{"compound": "MoRe3Os4", "space_group": "P-6m2", "method": "r²SCAN", "bulk modulus [GPa]": 390}
{"compound": "Sr6YFe(BO3)6", "space_group": "R-3", "method": "r2SCAN+U", "bulk modulus [GPa]": 88}
{"compound": "Ca3Ga2Si3O12", "space_group": "Ia-3d", "method": "r²SCAN", "bulk modulus [GPa]": 164}
{"compound": "LuSc5Au6Sb8", "space_group": "P1", "method": "r2SCAN+rVV10", "bulk modulus [GPa]": 95}
{"compound": "ZnAlNOF6", "space_group": "C2/m", "method": "r²SCAN", "bulk modulus [GPa]": 54}
{"compound": "CaGeTe2", "space_group": "Pmn21", "method": "r2SCAN+rVV10", "bulk modulus [GPa]": 38}
{"compound": "GaAlBi2", "space_group": "I-42d", "method": "LDA", "bulk modulus [GPa]": 46}
{"compound": "silver metasilicate (Ag2SiO3)", "space_group": "Cmc21", "method": "r²SCAN", "bulk modulus [GPa]": 84}
{"compound": "InSn3As", "space_group": "Cc", "method": "r2SCAN+rVV10", "bulk modulus [GPa]": 47}
{"compound": "Sc4Ru2ZnAl", "space_group": "P4/mmm", "method": "r²SCAN", "bulk modulus [GPa]": 118}
{"compound": "Ca2AgO3", "space_group": "Aem2", "method": "r²SCAN", "bulk modulus [GPa]": 99}
{"compound": "Na3BeF5", "space_group": "I4/mcm", "method": "r²SCAN", "bulk modulus [GPa]": 48}